Within PBEsol, GaAl2N3 (Cm) ((010) biaxial strain, ε = -0.75%) is found to have a CBM effective mass of 0.27 m_e.

Within MACE-MPA-0 (machine-learned potential), NaLaTi2O6 (P4/mmm) is found to have an average volume per atom of 12 Å3/atom.

C15 MgZn2 (Fd-3m) ((001) biaxial strain, ε = -3%) was studied in r²SCAN (remark: doubtful), where its total energy per atom referenced to zero strain equals 16.47 meV atom⁻¹.

As measured, MgSiO3 (phase not stated) has a static permittivity of 6 (ceramic, at 1 MHz). MgSiO3 (C2/m) was studied in LDA, where its low-frequency dielectric constant equals 7.

ScIn2N3 (Cmc21) (+1% uniaxial strain along [001]) was studied in MACE-MPA-0 (machine-learned potential), where its total energy per atom referenced to zero strain equals 0.600 meV atom⁻¹ and its uniaxial stress (tension positive) equals 1.240 GPa.

Within PBEsol, Si3GeSn2 (I-4m2) (pressurized to 1 GPa) is found to have an average volume per atom of 25 Å3/atom.

ordered HgSe0.5Te0.5 (R3m) (lattice parameters set to Cd2SeTe values) was studied in B3LYP (remark: doubtful: the k-mesh, or the interpolation on it, may be too coarse), where its computed smallest valence-to-conduction band gap at the same k-point equals 0.352 eV.

Within PBEsol, In2GaAlSb4 (R3m) (+1% biaxial strain in the (0001) plane) is found to have a perpendicular strain ε⊥ along the (0001) normal of -0.605 %.